Simulation summary

Calculations on RhZr$_{3}$Hf$_{2}$ [#166] with sX-LDA yield an electronic density of states near the Fermi level (within about 0.2 eV) of 1.016 states/eV per atom.

With r2SCAN-L, we obtain for CoVCrSi [#216] an electronic density of states near the Fermi level (within about 0.2 eV) of 0.185 states/eV per atom and a ⟨v$_{F}$⟩ of 1.393 10⁵ m/s.

With MS-B86bl, we obtain for Mo2Al3 [P4/m] an electronic density of states near the Fermi level (within about 0.2 eV) of 0.610 states/eV per atom.

With PBEsol, we obtain for InMgZr$_{2}$ [#47] (on the lattice of Zr2ZnIn) an electronic density of states near the Fermi level (within about 0.2 eV) of 0.772 states/eV per atom, a ⟨v$_{F}$⟩ of 3.145 10⁵ m/s, an isotropically averaged Drude plasma energy of 3.952 eV and a ⟨ρλ⟩ (orientational average) of 13.53 10⁻¹⁶ Ω m².

With PBEsol, we obtain for hcp Cd (-2.25% uniaxial strain along [11-20]) an electronic density of states near the Fermi level (within about 0.2 eV) of 0.271 states/eV per atom, an isotropically averaged Drude plasma energy of 8.034 eV, a ⟨ρλ⟩ (orientational average) of 11.52 10⁻¹⁶ Ω m² and a uniaxial stress (+ tensile, − compressive) of -1.094 GPa.

With HSE06, we obtain for MnCo2Sn3 [Cmmm] (+2% biaxial strain in the (100) plane) (remark: doubtful: it relaxed to a cell whose proportions differ from the given one's by over 8%) an electronic density of states near the Fermi level (within about 0.2 eV) of 0.271 states/eV per atom, a near-E$_{F}$ spin polarization of 27.73 %, a largest local magnetic moment (spin contribution) of 4.063 Bohr magnetons, a total energy per atom referenced to zero strain of 6.487 meV/atom and an avg. in-plane stress (+ = tension) of 2.654 GPa.

With LDA, we obtain for Sn2Te3 [P-3m1] an electronic density of states near the Fermi level (within about 0.2 eV) of 0.469 states/eV per atom.

With PBEsol, we obtain for SnTi2O [Cmmm] an electronic density of states near the Fermi level (within about 0.2 eV) of 0.394 states/eV per atom and a ⟨v$_{F}$⟩ of 3.732 10⁵ m/s.

With r²SCAN, we obtain for Au$_{2}$MoMg [#123] (on the lattice of MgMoIr2) an electronic density of states near the Fermi level (within about 0.2 eV) of 0.399 states/eV per atom, a ⟨v$_{F}$⟩ of 5.861 10⁵ m/s, an isotropically averaged Drude plasma energy of 6.042 eV, a free-carrier plasma energy in the ab plane of 6.929 eV, a ⟨ρλ⟩ (orientational average) of 10.99 10⁻¹⁶ Ω m² and an in-plane ρ$_{0}$ × λ (⊥ c) of 8.543 10⁻¹⁶ Ω m².

Calculations on InCuBa [#187] with r²SCAN yield an electronic density of states near the Fermi level (within about 0.2 eV) of 0.693 states/eV per atom, a ⟨v$_{F}$⟩ of 5.303 10⁵ m/s, an isotropically averaged Drude plasma energy of 4.630 eV, a free-carrier plasma energy in the ab plane of 4.746 eV, an unscreened plasma frequency along c of 4.388 eV and a ⟨ρλ⟩ (orientational average) of 15.08 10⁻¹⁶ Ω m².

With HSE06, we obtain for TiCu [Pmma] (remark: doubtful: it relaxed to a cell whose proportions differ from the given one's by over 8%) an electronic density of states near the Fermi level (within about 0.2 eV) of 0.564 states/eV per atom, a near-E$_{F}$ spin polarization of -18.85 % and a largest local magnetic moment (spin contribution) of 0.921 Bohr magnetons.

Calculations on Zr3MoAu2 [P4/mmm] with TPSS yield an electronic density of states near the Fermi level (within about 0.2 eV) of 0.921 states/eV per atom.

With LDA, we obtain for SrLaAg2Sn2 [P-3m1] an electronic density of states near the Fermi level (within about 0.2 eV) of 0.586 states/eV per atom.

Calculations on CuIr$_{7}$ [#225] with LAK (remark: doubtful) yield an electronic density of states near the Fermi level (within about 0.2 eV) of 1.316 states/eV per atom.

With r2SCAN+rVV10, we obtain for Mg2NiGa3 [Pmm2] (on the lattice of Mg2PdGa3) an electronic density of states near the Fermi level (within about 0.2 eV) of 0.344 states/eV per atom.

With PBEsol, we obtain for VW$_{2}$Si$_{6}$ [#21] an electronic density of states near the Fermi level (within about 0.2 eV) of 0.279 states/eV per atom, a shear modulus (VRH average) of 166.8 GPa, a Hill-averaged Young's modulus of 399.3 GPa, a ν$_{VRH}$ of 0.197, a polycrystalline longitudinal elastic wave velocity v$_{l}$ of 7.291 km/s and a polycrystalline transverse sound velocity of 4.481 km/s.

With r2SCAN+SOC, we obtain for SnSr$_{2}$SiGe [#6] an electronic density of states near the Fermi level (within about 0.2 eV) of 0.298 states/eV per atom.

Calculations on GaFe$_{2}$Zr [#225] with LDA yield an electronic density of states near the Fermi level (within about 0.2 eV) of 1.195 states/eV per atom, a ⟨v$_{F}$⟩ of 1.702 10⁵ m/s, a near-E$_{F}$ spin polarization of -80.36 % and a largest local magnetic moment (spin contribution) of 0.565 Bohr magnetons.

Calculations on Al$_{4}$MgSr [#191] with r2SCAN+SOC yield an electronic density of states near the Fermi level (within about 0.2 eV) of 0.471 states/eV per atom.

Calculations on MoSi$_{3}$C$_{4}$ [#8] with r2SCAN+D3(BJ)-ATM yield an electronic density of states near the Fermi level (within about 0.2 eV) of 0.240 states/eV per atom.

With HSE06, we obtain for AgRuMo [#107] an electronic density of states near the Fermi level (within about 0.2 eV) of 0.578 states/eV per atom, a ⟨v$_{F}$⟩ of 5.314 10⁵ m/s, a shear modulus (VRH average) of 80.75 GPa, a Hill-averaged Young's modulus of 208.3 GPa, a C$_{11}$ of 297.9 GPa and a C$_{12}$ of 96.45 GPa.

Calculations on AgW$_{5}$ [#65] with r²SCAN yield an electronic density of states near the Fermi level (within about 0.2 eV) of 0.786 states/eV per atom, an isotropically averaged Drude plasma energy of 4.256 eV and a ⟨ρλ⟩ (orientational average) of 12.25 10⁻¹⁶ Ω m².

With PBEsol, we obtain for V$_{3}$S$_{2}$ [#139] (on the lattice of Ta3S2) an electronic density of states near the Fermi level (within about 0.2 eV) of 0.942 states/eV per atom.

Calculations on FeSi [#221] with AM05 yield an electronic density of states near the Fermi level (within about 0.2 eV) of 0.349 states/eV per atom and a ⟨v$_{F}$⟩ of 1.846 10⁵ m/s.

With r2SCAN+rVV10, we obtain for InZnPdBa [#160] (on the lattice of BaAuZnIn) an electronic density of states near the Fermi level (within about 0.2 eV) of 0.534 states/eV per atom and a ⟨v$_{F}$⟩ of 4.871 10⁵ m/s.

Calculations on Ta4ZnGeC2 [P-6m2] with r²SCAN yield an electronic density of states near the Fermi level (within about 0.2 eV) of 0.389 states/eV per atom.

With LDA, we obtain for ordered ScSb$_{0.5}$P$_{0.5}$ [#194] an electronic density of states near the Fermi level (within about 0.2 eV) of 0.487 states/eV per atom.

Calculations on SnAlNi [#216] with r²SCAN yield an electronic density of states near the Fermi level (within about 0.2 eV) of 0.319 states/eV per atom, a ⟨v$_{F}$⟩ of 9.980 10⁵ m/s, an isotropically averaged Drude plasma energy of 7.212 eV and a ⟨ρλ⟩ (orientational average) of 9.850 10⁻¹⁶ Ω m².

With LDA (VWN), we obtain for Ba2ZrNbO6 [Fm-3m] (at 2 GPa) an electronic density of states near the Fermi level (within about 0.2 eV) of 0.208 states/eV per atom.

With r²SCAN, we obtain for ordered Ba$_{0.5}$Sr$_{1.5}$Zn [#99] (+1% uniaxial strain along [001]) an electronic density of states near the Fermi level (within about 0.2 eV) of 0.822 states/eV per atom, a total energy per atom referenced to zero strain of 0.411 meV/atom and a uniaxial stress (+ tensile, − compressive) of 0.306 GPa.

Calculations on VGe$_{2}$ [#139] with SCAN yield an electronic density of states near the Fermi level (within about 0.2 eV) of 0.409 states/eV per atom and a ⟨v$_{F}$⟩ of 5.154 10⁵ m/s.

Calculations on Co$_{3}$VSi$_{4}$ [#146] with vdW-DF3-opt2 yield an electronic density of states near the Fermi level (within about 0.2 eV) of 0.906 states/eV per atom.